DFT results

Mo5Pt intermetallic [#65] was studied in DFT (r2SCAN), where its density equals 11.99 g/cm³, its mean distance to the nearest neighbour equals 2.696 Å, its lattice constant a equals 4.326 Å, its lattice constant b equals 13.00 Å, its lattice constant c equals 3.324 Å and its mean distance from the Mo site to its first shell of neighbours equals 2.887 Å.

TaSi3Ge4 [#160] was studied in DFT (r2SCAN), where its density equals 5.205 g/cm³, its mean distance to the nearest neighbour equals 2.417 Å, its lattice constant a equals 3.907 Å, its lattice constant c equals 40.23 Å and its mean distance from the Ta site to its 4 nearest neighbours equals 2.542 Å.

Ru2CuAl9 intermetallic [#164] was studied in DFT (r2SCAN), where its density equals 4.936 g/cm³, its mean distance to the nearest neighbour equals 2.667 Å, its lattice constant a equals 5.405 Å, its lattice constant c equals 6.762 Å and its mean distance from the Ru site to its 12 nearest neighbours equals 2.715 Å.

Within DFT (r2SCAN), HfTiZnGa intermetallic [#119] is found to have a density of 9.040 g/cm³, a mean distance to the nearest neighbour of 2.834 Å, a lattice constant a of 4.144 Å, a lattice constant c of 7.732 Å and a mean distance from the Hf site to its 12 nearest neighbours of 2.866 Å.

Within DFT (r2SCAN), rock-salt ZrC [Fm-3m] (+1.5% biaxial strain in the (110) plane) is found to have a density of 6.411 g/cm³, a mean distance to the nearest neighbour of 2.365 Å, a shortest distance from C to its first shell of neighbours of 2.365 Å, a longest distance from C to its first shell of neighbours of 2.391 Å and a strain normal to the (110) plane of -0.730 %. In experiments on unstrained ZrC (B1, Fm-3m), the density is 6.46 g/cm³ (directly measured density).

HfCuGe (hafnium copper germanide) [#194] was studied in DFT (r2SCAN), where its density equals 10.97 g/cm³, its mean distance to the nearest neighbour equals 2.530 Å, its lattice constant a equals 4.082 Å, its lattice constant c equals 6.597 Å and its mean distance from the Ge site to its 10 nearest neighbours equals 2.763 Å.

Within DFT (r2SCAN), MgNiZn intermetallic [#74] is found to have a density of 5.806 g/cm³, a mean distance to the nearest neighbour of 2.564 Å, a lattice constant a of 4.920 Å, a lattice constant b of 5.084 Å, a lattice constant c of 6.786 Å and a mean distance from the Ni site to its 12 nearest neighbours of 2.677 Å.

Within hybrid DFT (HSE06), Ga3AlO6 [R-3] is found to have a density of 5.748 g/cm³, a mean distance to the nearest neighbour of 1.894 Å, a lattice constant a of 8.239 Å, a lattice constant c of 9.795 Å and a mean distance from Ga to its 6 nearest neighbours of 2.009 Å.

Within DFT (r2SCAN), HfNbPd4 intermetallic [#47] is found to have a density of 11.80 g/cm³, a mean distance to the nearest neighbour of 2.757 Å, a lattice constant a of 3.372 Å, a lattice constant b of 3.395 Å, a lattice constant c of 8.570 Å and a mean distance from the Hf site to its 12 nearest neighbours of 2.905 Å.

Sc2Au2ZnCu intermetallic [#139] was studied in DFT (r2SCAN), where its density equals 9.952 g/cm³, its mean distance to the nearest neighbour equals 2.796 Å, its lattice constant a equals 4.870 Å, its lattice constant c equals 17.24 Å and its mean distance from the Zn site to its 10 nearest neighbours equals 2.814 Å.

Within DFT (r2SCAN), Hf2TaCN2 [#139] is found to have a density of 13.93 g/cm³, a mean distance to the nearest neighbour of 2.224 Å, a lattice constant a of 3.175 Å, a lattice constant c of 13.67 Å and a mean distance from the Ta site to its 6 nearest neighbours of 2.267 Å.

Within DFT (r2SCAN), In5NP4 [#82] is found to have a density of 5.071 g/cm³, a mean distance to the nearest neighbour of 2.369 Å, a lattice constant a of 9.027 Å, a lattice constant c of 5.722 Å and a mean distance from the In site to its first shell of neighbours of 2.369 Å.

Within DFT (r2SCAN), Zn2Cu3Ge [R-3m] is found to have a density of 8.142 g/cm³, a mean distance to the nearest neighbour of 2.517 Å, a lattice constant a of 4.928 Å, a lattice constant c of 11.46 Å and a mean distance from the Zn site to its 16 nearest neighbours of 2.873 Å.

Pb2ZnSSe2 [#156] was studied in DFT (r2SCAN), where its density equals 5.957 g/cm³, its mean distance to the nearest neighbour equals 2.629 Å, its lattice constant a equals 4.031 Å, its lattice constant c equals 26.54 Å and its mean distance from the Pb site to its 4 nearest neighbours equals 2.974 Å.

Within DFT (r2SCAN), La3Bi2Se (lanthanum bismuth selenide) [#71] is found to have a density of 7.409 g/cm³, a mean distance to the nearest neighbour of 3.209 Å, a lattice constant a of 4.583 Å, a lattice constant b of 6.508 Å, a lattice constant c of 13.73 Å and a mean distance from the Se site to its 6 nearest neighbours of 3.193 Å.

Sn4ZnSe5 (tin zinc selenide) [#79] was studied in DFT (PBEsol), where its density equals 6.167 g/cm³, its mean distance to the nearest neighbour equals 2.718 Å, its lattice constant a equals 9.182 Å, its lattice constant c equals 5.972 Å and its mean distance from the Zn site to its 5 nearest neighbours equals 2.643 Å.